compound	case	method	remark	reaction energy E$_{r}$ for occupying the vacant O site from ½F$_{2}$ (charge state going from 0 to +1, electron chemical potential at the CBM, negative if downhill) [eV]	reaction energy E$_{r}$ for occupying the vacant O site from ½F$_{2}$ (charge state going from +2 to +1, electron chemical potential at the CBM, negative if downhill) [eV]
fluorine incorporated in place of oxygen in an amorphous Ga-Zn-O network (Ga-to-Zn ratio of 1 to 1)	at an O site originally bonded to Ga at 1.80 Å, Zn at 1.85 Å, Zn at 1.96 Å	DD-PBE0	a learned potential made the glass; not checked against measurements; one site in one model; includes a lasting rearrangement of the glass	-2.87	-5.50